{"formula": "Fe3Co2", "sg": "Fmmm", "case": "+1.5% biaxial strain parallel to (001)", "xc": "DFT-PBEsol", "V/N [A^3/atom]": 11.1}